clean W(110), reaction [C11H26NSi]* + HfCp(NMe2)3 → NMe2* + [C11H26NSi]Hf(C5H5)(NMe2)2* (HfCp(NMe2)3 = (cyclopentadienyl)tris(dimethylamido)hafnium) at a full inhibitor layer of (dimethylamino)dimethyl(octyl)silane (bound by SiMe2(nOct)(NMe2) → SiC11H26N* + CH3*; 1.3 per nm²), supercell area 1.48 nm², p_gas = 10 Pa by transition-state theory on optB88-vdW//r2SCAN+rVV10 (remark: not checked against measurements; from a constrained structure, not a true saddle; with estimated vibrations) → log10 of the rate constant of the reaction from the adsorbed state in s⁻¹ (250 °C) -36.4
amorphous SiO₂ with 4.1 OH per 100 Å² of surface, reaction O-[C10H23Si]* + Hf(NMe2)4 → O-Hf(NMe2)3* + [C10H23Si]NMe2 (Hf(NMe2)4 = tetrakis(dimethylamido)hafnium) at a full inhibitor layer of (dimethylamino)dimethyl(octyl)silane (bound by SiMe2(nOct)(NMe2) + H* → SiC10H23* + C2H7N; 2.8 per nm²), supercell area 1.45 nm², p_gas = 10 Pa by transition-state theory on optB88-vdW//r2SCAN+rVV10 (remark: not checked against measurements; one patch of a glass that a learned potential made; the slab has a lower form; with estimated vibrations) → log10 of the net rate per site in s⁻¹, ignoring competing reactions (150 °C) -27.1, log10 of the net rate per site in s⁻¹, ignoring competing reactions (250 °C) -22.9, log10 of the net rate per site in s⁻¹, ignoring competing reactions (350 °C) -20.0
amorphous HfO₂ with 6.7 OH per 100 Å² of surface, tetrakis(dimethylamido)hafnium adsorbed on a full inhibitor layer of imidazole (bound by imidazole + OH* → C3H3N2* + H2O; 3.3 per nm²), less one molecule per cell,, supercell area 1.19 nm², p_gas = 10 Pa by transition-state theory on r2SCAN+rVV10 (remark: not checked against measurements; a better pose may have been missed; one patch of a glass that a learned potential made; with estimated vibrations) → log10 of the equilibrium fractional coverage by the intact molecule, ignoring reactions (250 °C) -3.9
clean C54-TiSi₂(001), reaction C5H4N* + H2 → pyridine + H* at a full inhibitor layer of pyridine (bound by pyridine → C5H4N* + H*; 3.8 per nm²), supercell area 1.57 nm², p_gas = 10 Pa by transition-state theory on rev-vdW-DF2//r2SCAN+rVV10 (remark: r2SCAN+rVV10 missed its lab check on layers' densities and losses; a higher saddle may lie on the way; may be too slow, as its settled product isn't used; other bonds change too; the slab has a lower form) → Arrhenius activation energy of the reaction from the adsorbed state (250 °C) 1.33 eV, log10 of the rate constant of the reaction from the adsorbed state in s⁻¹ (250 °C) 0.2, log10 of the reverse rate constant in s⁻¹ (250 °C) 6.2, log10 of the reaction probability per collision (250 °C) -15.2
disordered RuO2 layer on Ru(0001), with 3.8 OH per nm² (a model of ruthenium's native oxide), carrying the product of O-H* + Ru(tmm)(CO)3 → O-Ru(CO)3(tmm·H)*, H2 adsorbed, in-plane cell area 1.57 nm² by r2SCAN+rVV10 (remark: one patch of a glass that a learned potential made; the reference surface relaxed to a lower form) → change in the cell's dipole moment on adsorption (positive if its positive end points outward) 0.01 e Å, change in work function on adsorption -0.01 eV, zero-point correction to the adsorption energy 0.07 eV, harmonic entropy of adsorption (250 °C, 1 bar) -86 J/(mol K)
TiN(111), with a full layer of O in the places of the next N, and H on one O in three, carrying the product of O-H* + Ru(dmbd)(CO)3 → O-Ru(CO)3(dmbd·H)*, reaction Ru(CO)3(dmbd·H)* + H2 → RuH(CO)3* + dmbd·H2, in-plane cell area 0.93 nm² by rev-vdW-DF2//r2SCAN+rVV10 (remark: not checked against measurements; the reference surface relaxed to a lower form) → reaction energy (from the separated reactants to the separated products) 0.31 eV
bare Ru(0001), reaction Ru(tmm)(CO)3 → Ru(tmm)(CO)3* (between the inhibitors; Ru(tmm)(CO)3 = tricarbonyl(trimethylenemethane)ruthenium) at a full inhibitor layer of FC6H4NH2 (bound by FC6H4NH2 → C6H5NF* + ½ H2; 2.5 per nm²), less one molecule per cell,, 1.57 nm² cell, gas at 10 Pa by transition-state theory on rev-vdW-DF2//r2SCAN+rVV10 (remark: not checked against measurements; from a constrained structure, not a true saddle; the top may be a constrained point on the way into the layer; with estimated vibrations) → log10 of the rate constant of the reaction from the adsorbed state in s⁻¹ (250 °C) 7.4
hydroxylated wurtzite ZnO(0001), with 5.6 bridging OH per nm², HfCl4 adsorbed on a full inhibitor layer of (dimethylamino)trimethylsilane (bound by SiMe3(NMe2) + H* → SiC3H9* + C2H7N; 2.8 per nm²), 1.44 nm² cell by ωB97M-V//r2SCAN+rVV10 (remark: not checked against measurements; it binds more strongly between the inhibitors; the polar slab has an unscreened field) → molecular adsorption energy (negative if bound) -0.38 eV
hydroxylated (0001) face of hexagonal La₂O₃ at an areal OH density of 10.0 nm⁻², reaction O-H* + MoO2Cl2 → O-MoOCl2(OH)*, supercell area 1.20 nm², p_gas = 10 Pa by transition-state theory on ωB97M-V//r2SCAN+rVV10 (remark: r2SCAN+rVV10 missed its lab check on sticking probabilities; a higher saddle may lie on the way; includes a surface proton's move; other bonds change too; the saddle may be that of another motion; the slab has a lower form; the surface has many forms, and lower ones may exist; with estimated vibrations) → log10 of the rate constant of the reaction from the adsorbed state in s⁻¹ (250 °C) 4.3
a-Si₃N₄ with 4.3 NH₂/nm² and 4.3 NH/nm², bis(ethylcyclopentadienyl)ruthenium adsorbed on a full inhibitor layer of (3-aminopropyl)triethoxysilane (bound by APTES → SiC9H22NO3* + H*; 1.7 per nm²), supercell area 1.16 nm², p_gas = 10 Pa by transition-state theory on optB88-vdW//r2SCAN+rVV10 (remark: not checked against measurements; one patch of a glass that a learned potential made; the reference layer relaxed to a lower form; the slab has a lower form; with estimated vibrations) → log10 of the equilibrium fractional coverage by the intact molecule, ignoring reactions (250 °C) -3.8
Si₀.₅Ge₀.₅(100) with OH on each dimer's Si and H on its Ge, on alternate sides of the row, reaction O-H* + Hf(NMe2)4 → O-Hf(NMe2)3* + HNMe2 (Hf(NMe2)4 = tetrakis(dimethylamido)hafnium), supercell area 1.22 nm², p_gas = 10 Pa by transition-state theory on HSE06-D3(BJ)//r2SCAN+rVV10 (remark: not checked against measurements; an upper limit; one random arrangement of the alloy) → Arrhenius activation energy of desorption of the gaseous product (250 °C) 0.59 eV, log10 of the rate constant of desorption of the gaseous product in s⁻¹ (250 °C) 13.0
bare tetragonal W2N(001), of the β-Mo2N type, reaction Ru(tmm)(CO)3 → C7H5O3Ru* + H* (by C-H scission, on the surface's metal atoms; Ru(tmm)(CO)3 = tricarbonyl(trimethylenemethane)ruthenium), 1.46 nm² cell by RPBE//r2SCAN+rVV10 (remark: r2SCAN+rVV10 missed its lab check on barriers; its electronic state is in doubt; the slab has a lower form) → transition-state energy (relative to the separated reactants) -0.80 eV
a-MoO₃ surface (4.1 OH nm⁻²) representing the native oxide of molybdenum, reaction Ru(EtCp)2 → C14H17Ru* + H* (by C-H scission; Ru(EtCp)2 = bis(ethylcyclopentadienyl)ruthenium) at a full inhibitor layer of 3-hexyne (bound by hexyne + H* → C6H11*; 2.7 per nm²), in-plane cell area 1.46 nm² by optB88-vdW//r2SCAN+rVV10 (remark: not checked against measurements; one patch of a glass that a learned potential made) → reaction energy (from the separated reactants to the adsorbed products) -0.18 eV
bare Cu(111), reaction [C4H9S]* + Ru(dmpd)2 → dmpd* + [C4H9S]Ru(dmpd) (Ru(dmpd)2 = bis(2,4-dimethylpentadienyl)ruthenium) at a full inhibitor layer of butanethiol (bound by BuSH → C4H9S* + ½ H2; 6.1 per nm²), 1.48 nm² cell, gas at 10 Pa by transition-state theory on r2SCAN+rVV10 (remark: not checked against measurements; a surface atom is drawn up, over an unknown barrier; an inhibitor lifts off the surface, over an unknown barrier; from a constrained structure, not a true saddle; includes a rearrangement of the surface; with estimated vibrations) → Arrhenius activation energy of the reaction from the adsorbed state (250 °C) 4.24 eV, log10 of the prefactor of the reaction from the adsorbed state in s⁻¹ (250 °C) 14.4, log10 of the rate constant of the reaction from the adsorbed state in s⁻¹ (250 °C) -26.5, log10 of the reaction probability per collision (250 °C) -42.6
amorphous WO3 with 4.1 OH per nm² (a model of tungsten's native oxide), carrying the product of O-H* + Ru(EtCp)(NC4H4) → O-Ru(EtCp)* + pyrrole, reaction Ru(EtCp)* + H2 → RuH* + EtCpH, in-plane cell area 1.46 nm² by r2SCAN+rVV10 (remark: not checked against measurements; one patch of a glass that a learned potential made; the reference surface relaxed to a lower form) → reaction energy (from the separated reactants to the adsorbed products) 0.31 eV, reaction energy (from the separated reactants to the separated products, with the surface annealed) 2.90 eV
Si(110) slab with one H adsorbed on each Si atom of the top layer, reaction Ru(tmm)(CO)3 → Ru(tmm)(CO)2* + CO (Ru(tmm)(CO)3 = tricarbonyl(trimethylenemethane)ruthenium), supercell area 1.25 nm², p_gas = 10 Pa by transition-state theory on rev-vdW-DF2//r2SCAN+rVV10 (remark: this method missed its lab check on sticking probabilities) → Arrhenius activation energy of the reaction from the adsorbed state (250 °C) 1.75 eV, log10 of the rate constant of the reaction from the adsorbed state in s⁻¹ (250 °C) -3.7, log10 of the reverse rate constant in s⁻¹ (250 °C) 3.7, log10 of the reaction probability per collision (250 °C) -18.2
AlN(0001), with NH2 on three in four of the top Al atoms and NH3 on the rest, carrying the product of N-H* + MoO2(acac)2 → N-MoO(OH)(acac)2*, reaction MoO(OH)(acac)2* + H2 → MoHO(OH)(acac)* + Hacac, supercell area 1.00 nm², p_gas = 10 Pa by transition-state theory on r2SCAN+rVV10 (remark: not checked against measurements; an unconfirmed saddle; the polar slab has an unscreened field; the precursor's own reaction is doubtful; the saddle covers only part of the step; with estimated vibrations) → log10 of the reverse rate constant in s⁻¹ (250 °C) 4.9, log10 of the reaction probability per collision (250 °C) -11.0
O-precovered Mo(110) (θ = 0.5 ML, threefold hollows, 2×1 structure), reaction MoCl5 → MoCl4* + Cl* at a full inhibitor layer of butanethiol (bound by BuSH → C4H9S* + ½ H2; 5.0 per nm²), supercell area 1.82 nm², p_gas = 10 Pa by transition-state theory on rev-vdW-DF2//r2SCAN+rVV10 (remark: not checked against measurements; each molecule is taken to wait as the bound ion; from a constrained structure, not a true saddle; includes a rearrangement of the surface; the adsorbed precursor is ionized, so this holds only at about one per cell; the product can fall back, so it assumes a further step that takes 1 s; with estimated vibrations) → log10 of the net rate per site in s⁻¹, ignoring competing reactions (250 °C) -15.4, log10 of the net rate per site in s⁻¹, ignoring competing reactions (400 °C) -12.2, log10 of the net rate per site in s⁻¹, ignoring competing reactions (550 °C) -11.7
clean Co(0001), reaction RuCp2 → Ru(C5H5)* + C5H5* (RuCp2 = bis(cyclopentadienyl)ruthenium), supercell area 0.84 nm², p_gas = 10 Pa by transition-state theory on optB88-vdW//r2SCAN+rVV10 (remark: r2SCAN+rVV10 missed its lab check on sticking probabilities; a higher saddle may lie on the way; crowded by its periodic images; the adsorbed molecule has a nearly broken bond; the product can fall back, so it assumes a further step that takes 1 s) → log10 of the net rate per site in s⁻¹, ignoring competing reactions (150 °C) 2.7, log10 of the net rate per site in s⁻¹, ignoring competing reactions (250 °C) 3.9, log10 of the net rate per site in s⁻¹, ignoring competing reactions (350 °C) 3.7, log10 of the net rate per site in s⁻¹, ignoring competing reactions (450 °C) 2.1
wz-CoO(0001) with 5.7 bridging OH nm⁻², as a model of the native oxide on cobalt, MoO2Cl2 adsorbed on a full inhibitor layer of 3-hexyne (bound by hexyne + H* → C6H11*; 2.8 per nm²), supercell area 1.40 nm², p_gas = 10 Pa by transition-state theory on r2SCAN+rVV10 (remark: not checked against measurements; with estimated vibrations) → log10 of the equilibrium fractional coverage by the intact molecule, ignoring reactions (400 °C) -9.7